DFT-r2SCAN predicts that an In_Cu center (site 2 of 3) in Sn2Cu5Te7 (No. 5) (x_In = 20%) has a density of states within about 0.4 eV of the Fermi energy of 0.289 states/eV per atom. WC predicts that a B_N center (site 2 of 2) in Nb4CN3 (No. 65) (x_B = 16.7%) has a density of states within about 0.4 eV of the Fermi energy of 0.411 states/eV per atom. DFT-PBE gives IrPtSi2 (Pmn21) (remark: doubtful: the average over energy may be far from the value at the Fermi level itself, and can even change the other way) a density of states within about 0.4 eV of the Fermi energy of 0.154 states/eV per atom. DFT (LDA) predicts that a C_i^{0} center in TiVC2 (No. 166) (simulation box of 28 atoms) has a density of states within about 0.4 eV of the Fermi energy of 0.357 states/eV per atom. revTPSS predicts that PtInAl (No. 216) (remark: doubtful) has a density of states within about 0.4 eV of the Fermi energy of 0.421 states/eV per atom. r²SCAN+SOC predicts that ZrMo2WTe8 (No. 6) has a density of states within about 0.4 eV of the Fermi energy of 0.460 states/eV per atom. DFT-PBEsol predicts that LaAu3SiAl (P2/m) has a density of states within about 0.4 eV of the Fermi energy of 0.373 states/eV per atom. DFT-r2SCAN gives a Cu_Ag center in Ag (1 out of 27) (remark: doubtful) a density of states within about 0.4 eV of the Fermi energy of 0.312 states/eV per atom. LAK gives a H_i^{0} center in WSiC2 (No. 186) (simulation box of 32 atoms) a density of states within about 0.4 eV of the Fermi energy of 0.343 states/eV per atom. DFT-PBEsol gives a V_Si^{0} center (10-fold site) in ordered Hf0.5Ti0.5Si2 (No. 22) (simulation box of 36 atoms) a density of states within about 0.4 eV of the Fermi energy of 0.417 states/eV per atom. DFT-r2SCAN predicts that HfZr5N6 (No. 187) has a density of states within about 0.4 eV of the Fermi energy of 0.258 states/eV per atom. vdW-DF-C09 predicts that IrCoCu2Al4 (No. 35) has a density of states within about 0.4 eV of the Fermi energy of 0.108 states/eV per atom.